{"compound": "Ta2N", "space_group": "P-31m", "system": "Co_Ta defect, 1 in 18", "method": "vdW-DF-cx", "DOS within ~0.4 eV of E_F [states/eV per atom]": 0.452, "spin polarisation in the vicinity of the Fermi level [%]": -8.94, "net spin magnetisation per cell [Bohr magnetons]": 1.364, "largest atomic spin magnetic moment [Bohr magnetons]": 1.050}
{"compound": "Cr2MoVO6", "space_group": "R3", "method": "DFT (r2SCAN)", "DOS within ~0.4 eV of E_F [states/eV per atom]": 0.240, "spin polarisation in the vicinity of the Fermi level [%]": -99.90, "largest atomic spin magnetic moment [Bohr magnetons]": 2.477}
{"compound": "Sr4PSe2", "space_group": "P21/m", "system": "Sb_P defect, 1 in 4", "method": "DFT (r2SCAN)", "DOS within ~0.4 eV of E_F [states/eV per atom]": 0.402}
{"compound": "CuSnSb", "space_group": "P3m1", "system": "neutral V_Sn defect, 27-atom cell", "method": "DFT (LDA)", "DOS within ~0.4 eV of E_F [states/eV per atom]": 0.379}
{"compound": "IrPt3", "space_group": "Pm-3m", "system": "neutral H_i defect, 32-atom cell", "method": "HISS", "DOS within ~0.4 eV of E_F [states/eV per atom]": 0.886}
{"compound": "La3Zn2Ga", "space_group": "P4/mmm", "system": "Li_Zn defect, 1 in 8", "method": "MGGAC", "DOS within ~0.4 eV of E_F [states/eV per atom]": 0.863}
{"compound": "Ir6Zn5Ge", "space_group": "Cmmm", "method": "hybrid DFT (HSE06)", "DOS within ~0.4 eV of E_F [states/eV per atom]": 0.250}
{"compound": "BaZn2Bi2", "space_group": "I4/mmm", "system": "neutral Ba_i defect, 25-atom cell", "method": "hybrid DFT (HSE06)", "DOS within ~0.4 eV of E_F [states/eV per atom]": 0.283}
{"compound": "NbRu2Fe", "space_group": "Fm-3m", "system": "neutral Ru vacancy, 32-atom cell", "method": "DFT-PBEsol", "DOS within ~0.4 eV of E_F [states/eV per atom]": 0.779, "spin polarisation in the vicinity of the Fermi level [%]": -17.53, "net spin magnetisation per cell [Bohr magnetons]": 34.6, "largest atomic spin magnetic moment [Bohr magnetons]": 3.207}
{"compound": "Hf5CdSi4", "space_group": "P4/m", "system": "middle pair", "method": "DFT (r2SCAN)", "DOS within ~0.4 eV of E_F [states/eV per atom]": 0.385}
{"compound": "Mg2Pt3Al", "space_group": "Cmmm", "system": "Cu_Mg defect (site 3 of 3), 1 in 12", "method": "hybrid DFT (HSE06)", "DOS within ~0.4 eV of E_F [states/eV per atom]": 0.169}
{"compound": "SrIn5", "space_group": "F-43m", "system": "neutral Sr_In defect (6-fold site), 24-atom cell", "method": "DFT (r2SCAN)", "DOS within ~0.4 eV of E_F [states/eV per atom]": 0.464}